formula & case & functional & remark & result \\
\hline
hydroxylated m-HfO2(-111) surface (OH coverage: 2.3 nm⁻² terminal, 2.3 nm⁻² bridging) & band of the bend of OH bonded to Hf (one mode per cell) at the reacting site before the step O-H* + ZrCl4 → O-ZrCl3* + HCl, 1.3 nm² surface cell & rev-vdW-DF2 & not checked against measurements & infrared band strength per cell for out-of-plane polarisation 23 km/mol \\
S vacancy with added Cl near the interface of amorphous Al2O3 on monolayer MoS2 & at a depth of 1.5 Å in single-layer MoS2 from interface 1 & HISS & one site in one model; the same calculation in HSE06 missed its lab check & E_t − E_V (+1/0, ML MoS2) 1.40 eV; E_t − E_V (0/-1, ML MoS2) 1.92 eV \\
gas-phase dissociation Ti(NMe2)3(O2CH)⁻ → Ti(NMe2)2(O2CH) + NMe2⁻ & - & ωB97M-V//ωB97X-D3(BJ) & not checked against measurements & ΔE of dissociation at 0 K 3.25 eV \\
an extra Ru atom in amorphous Sc2O3 & charge +3, Fermi level at mid-gap, mean over cells' lowest sites & r²SCAN & not checked against measurements; a learned potential made the glass & E_sol vs. bulk Ru 2.81 eV; E_sol (ref. free Ru atom) -3.46 eV \\